{"compound": "monoclinic NbTe₃", "space_group": "No. 11", "method": "r2SCAN+rVV10", "mass per unit volume [g/cm^3]": 7.22, "energy above the convex hull of competing phases [meV per atom]": 57, "cohesive energy Ec [eV atom⁻¹]": 3.96, "electronic density of states at the Fermi level N(EF) [per eV per atom]": 0.35}
{"compound": "ZnGa4", "space_group": "P4/mmm", "method": "r2SCAN+rVV10", "mass per unit volume [g/cm^3]": 6.30, "energy above the convex hull of competing phases [meV per atom]": 97, "cohesive energy Ec [eV atom⁻¹]": 2.67, "electronic density of states at the Fermi level N(EF) [per eV per atom]": 0.38}